First-principles data

Crystal; Case; Theory; Remark; Result
alpha-Al2O3; carbon dopant on an aluminum site neighboring an yttrium dopant on an aluminum site, charge 0, spin 1/2, about C1 symmetry, nucleus: Al with 6 O at 1.78 to 2.18 Å, 3.16 Å from the atom with the most spin, mean of 2 alike; DD-PBE0 on HSE06 geometries; the sign means little, as η is near 1; quadrupole coupling eQVzz/h of ²⁷Al -8.50 MHz
AlN; zinc dopant on an aluminum site neighboring an aluminum vacancy, charge 0, spin 1, about Cs symmetry, nucleus: Al with 4 N at 1.87 to 1.88 Å, 3.82 Å from the atom with the most spin, mean of 2 alike; r2SCAN on HSE06 geometries; "the ground state is unsure; may be spin-contaminated"; "quadrupole coupling eQVzz/h of ²⁷Al 3.01 MHz; net spin on the atom (in its Voronoi cell) -0.001 electrons"